DFT results

ordered Ge0.5SiSn0.5PbC2 (P1), -0.5% uniaxial deformation along [001]; DD-PBE0; calculated Eg^dir: 1.010 eV
Rb2TeO3 (P321), +1.5% equibiaxial strain in (0001), other strain components zero; HSE06 hybrid DFT; calculated Eg^dir: 4.969 eV; E_strained − E_unstrained: 1.878 meV/atom; mean biaxial stress (tension positive): 0.817 GPa
Hf2SnTiO8 (Cmm2); r2SCAN+D3(BJ)-ATM; calculated Eg^dir: 2.852 eV
Nb2Ru3Sn2 (R3m); GGA-PBEsol (remark: doubtful: the gap is so narrow that the bands may be crossed or inverted); calculated Eg^dir: 0.615 eV
ordered Si0.5Sn0.5 (Imm2), -3% uniaxial deformation along [001]; HSE06 hybrid DFT; calculated Eg^dir: 0.375 eV
Mg6CdO7 (R-3m), lattice parameters set to Mg6ZnO7 values; HSE06 hybrid DFT; calculated Eg^dir: 4.444 eV
ordered Sn0.5Si0.5O2 (Cmmm); r2SCAN-L; calculated Eg^dir: 2.450 eV
ScInS2 (P6_3/mmc); HSE06 hybrid DFT; calculated Eg^dir: 2.204 eV
SrCa2Se3 (P-3m1), on the lattice of SrCa2S3; GGA-PBEsol; calculated Eg^dir: 2.460 eV
SrInSnH (P3m1); GW (G0W0@HSE06); calculated Eg^dir: 1.303 eV
F (C2/m), at 1.5 gigapascals; rVV10; calculated Eg^dir: 1.798 eV
CdB2GeO6 (R-3); HSE06 hybrid DFT; calculated Eg^dir: 5.782 eV
As4Se3Te3 (Cm), -2% biaxial strain in the (100) plane; M08-SO; calculated Eg^dir: 2.511 eV
NaInTe2 (C2); HSE06 hybrid DFT; calculated Eg^dir: 1.427 eV
Ag2SiS3 (Cmc2_1); GGA-PBEsol; calculated Eg^dir: 1.537 eV
ordered NaLiCdSe1.5S0.5 (C2); mBEEF; calculated Eg^dir: 1.732 eV
wurtz-stannite CdCu2SiS4, lattice parameters set to MnCu2SiS4 values; HLE17; calculated Eg^dir: 2.128 eV; vs measured: unstrained CdCu2SiS4 (orthorhombic, Pmn21): band gap = 2.45 eV
ordered In0.6Al0.4As0.2Sb0.8 (R3m), at 2 gigapascals; HSE12; calculated Eg^dir: 0.647 eV
CaAl2O4 (Cmcm); GGA-PBEsol; calculated Eg^dir: 4.392 eV
tetragonal BaTiO3 (P4mm); HSE06 hybrid DFT; calculated Eg^dir: 3.878 eV; vs measured: smallest direct gap = 3.13 eV (tetragonal, single crystal, 298 K, from k^2 extrapolation, optical absorption edge)
La2S2Te (Immm); revTPSS; calculated Eg^dir: 2.346 eV
Zn3InGaO6 (R3m); r2SCAN meta-GGA; calculated Eg^dir: 1.557 eV
NaAlH4 (Cmcm), on the lattice of NaGaH4; r2SCAN meta-GGA; calculated Eg^dir: 5.545 eV
Sc3GaAl2N6 (P-3m1); SCAN0; calculated Eg^dir: 4.232 eV